DFT results

crystal & case & theory & remark & ⁷¹Ga NMR quadrupolar coupling parameter C_Q [MHz] \\
\hline
amorphous InGaZnO$_4$ (a-InGaZnO$_4$) & Ga atom (bonded to 4 O; 3.86 Å from the defect) at interstitial H (charge -1; as H on metal; nearest metals Zn at 1.6 Å, Zn at 1.7 Å, Zn at 3.0 Å, Ga at 3.1 Å and Zn at 3.2 Å) & HSE06 on r2SCAN geometries & such values missed their lab check; a learned potential made the glass; usually not the lowest form at this charge & -7.5 \\